First-principles data

formula	symmetry	functional	result
C₉H₉NO₅S	P1̄	r2SCAN+rVV10	mean Bader atomic volume of carbon 9.9 Å^3; mean Bader atomic volume of hydrogen 4.5 Å^3; mean Bader atomic volume of oxygen 17.0 Å^3; mean Bader atomic volume of nitrogen 12.6 Å^3; mean Bader atomic volume of sulfur 3.9 Å^3
PbIn₆Cl₈	R3̄	r2SCAN+rVV10	mean Bader atomic volume of lead 22.8 Å^3; mean Bader atomic volume of indium 32.2 Å^3; mean Bader atomic volume of chlorine 31.2 Å^3